Calculated properties

Task: estimate the rVV10 result for VS2H (R3m, no. 160) (uniaxially strained by +3% along [1-100]).
Answer: hole conductivity effective mass (directional harmonic mean) 2.454 m₀, strain energy per atom 6.378 meV per atom and σ (uniaxial, tension positive) 4.890 GPa

Task: estimate the r2SCAN result for C10H6Cl2N2S2 (P-1) (at 1 GPa) (remark: doubtful).
Answer: hole conductivity effective mass (directional harmonic mean) 5.657 m₀

Task: estimate the SCAN result for CsLuCdSe3 (Cmcm, no. 63) (in the CsLuCdTe3 lattice) (remark: doubtful).
Answer: hole conductivity effective mass (directional harmonic mean) 1.068 m₀

Q: What does r2SCAN give for lead metaantimonate (PbSb2O6) (P-31m, no. 162) ((0001) biaxial strain, ε = -3%)?
A: The hole conductivity effective mass (directional harmonic mean) is 0.633 m₀, the strain energy per atom is 25.00 meV per atom and the average in-plane stress (σ_xx + σ_yy)/2 (tensile > 0) is -9.062 GPa.

Task: estimate the mBJ result for ZrGe3O8 (C2/m).
Answer: hole conductivity effective mass (directional harmonic mean) 1.924 m₀

Task: estimate the LDA result for C24H16S2 (P21/c, no. 14) (pressure: 1.5 GPa).
Answer: hole conductivity effective mass (directional harmonic mean) 2.105 m₀

Q: What does LDA give for C14H8N2 (P21) (at 3 GPa) (remark: doubtful: this method may have relaxed the cell to another structure than the given one)?
A: The hole conductivity effective mass (directional harmonic mean) is 1.843 m₀.

Q: What does AM05 give for anti-K2NiF4-type Ca4Bi2O?
A: The hole conductivity effective mass (directional harmonic mean) is 0.174 m₀.

Q: What does mBJ give for Bi2PbO5 (Cmc21, no. 36) (remark: doubtful)?
A: The hole conductivity effective mass (directional harmonic mean) is 2.217 m₀.

Q: What does r2SCAN give for LaLuH2O2S2 (Pm, no. 6) (remark: doubtful)?
A: The hole conductivity effective mass (directional harmonic mean) is 0.590 m₀.

Q: What does r2SCAN give for BaZrV2O8 (P-3m1, no. 164) (remark: doubtful)?
A: The hole conductivity effective mass (directional harmonic mean) is 2.111 m₀.

Task: estimate the PBEsol result for Pb3AsO4F3 (P1) (remark: doubtful).
Answer: hole conductivity effective mass (directional harmonic mean) 1.681 m₀

Task: estimate the PBEsol result for CdZn4S2Se3 (R3m, no. 160).
Answer: hole conductivity effective mass (directional harmonic mean) 0.255 m₀

Q: What does LDA give for hexagonal close-packed argon?
A: The hole conductivity effective mass (directional harmonic mean) is 2.010 m₀.

Q: What does HSE06 give for delafossite copper gallium oxide (+3.38% shear deformation between [1-100] and [0001]) (remark: doubtful)?
A: The hole conductivity effective mass (directional harmonic mean) is 2.367 m₀.

Task: estimate the GLLB-SC result for CaGa4O7 (C2/c, no. 15) (uniaxially strained by +0.5% along [010]) (remark: doubtful).
Answer: hole conductivity effective mass (directional harmonic mean) 2.077 m₀